Computed values

## SnKFBr2 (space group P21/m, monoclinic), two-dimensional structure, 1 ML
HSE12s results
calculated VBM–CBM gap: 4.0 eV

## Ti3HfMg2O10 (space group Cm, monoclinic)
MACE-MPA-0 (machine-learned potential) results
Voigt–Reuss–Hill shear modulus: 68.32 GPa
Hill Young's modulus E_H: 177.6 GPa
Poisson's ratio (Voigt–Reuss–Hill average): 0.300

## Ag3TeS3 (space group P21/m, monoclinic)
PET-OMat-S (machine-learned potential) results
bulk modulus K: 29 GPa

## Au4Ag2CdSn2 (space group Cm)
r2SCAN results
remark: doubtful: the cell and its end members may not have kept one structure
mixing energy relative to Au4Ag2Cd3 and Au4Ag2Sn3 in the C2/m structure: 5.836 meV/atom

## NiLa2 (space group C2/m, monoclinic), neutral O interstitial defect, supercell size: 30 atoms
HSE06 results
electronic DOS in a window of about ±0.4 eV centered on the Fermi energy: 0.873 states/eV per atom

## TaHfSSe3 (space group P3m1, trigonal), I substituting for S, 1 of 4 replaced
optB88-vdW results
remark: doubtful: the average over energy may be far from the value at the Fermi level itself, and can even change the other way
electronic DOS in a window of about ±0.4 eV centered on the Fermi energy: 0.317 states/eV per atom

## Ni4Sr2GeSi (space group P-3m1, trigonal)
PBEsol results
remark: without LO-TO splitting
highest optical phonon frequency at Γ: 354 1/cm

## IrFeV6 (space group Pm-3, cubic), neutral N interstitial defect, vs. pure elements, 32 atoms/cell
LDA results
remark: doubtful: it includes the strain energy of another functional's geometry
defect formation energy: -1.5 eV

## HgZn2CdS4 (space group Pm)
vdW-DF3-opt1 results
conduction-band effective mass: 0.09 m_0

## AgNiPt2 (space group R-3m, rhombohedral), (11-20) surface, 5.5 Å thick layer
r2SCAN results
WF: 4.7 eV

## H2MnSeO5 (space group C2/c, monoclinic), Bi substituting for Mn, 1 of 4 replaced
r2SCAN results
remark: not the ground state
net spin magnetic moment per cell: 16 Bohr magnetons
largest on-site spin moment: 4.369 Bohr magnetons

## Ni2SrGe2 (space group I4/mmm, tetragonal), (101) surface, 3.8 Å thick layer
r2SCAN+rVV10 results
remark: doubtful
electronic DOS in a window of about ±0.2 eV centered on the Fermi energy: 0.360 states/eV per atom

## SnGe8Si3 (space group P3m1, trigonal), As substituting for Ge (site 1 of 8), 1 of 32 replaced
r2SCAN results
ΔE_sub: 0.4 eV

## Rh5Cr (space group Cm, monoclinic)
LDA results
remark: doubtful: it includes the strain energy of another functional's geometry
enthalpy of formation: -0.1 eV/atom

## Zn3PtY3Si2 (space group P-62m, hexagonal), (10-10) surface, 11.7 Å thick layer
PET-OMAD-S (machine-learned potential) results
specific surface energy: 1.5 J/m2

## double perovskite cesium sodium lanthanum chloride, K substituting for Na, 1 of 4 replaced
PBEsol results
ΔE_sub: 0.1 eV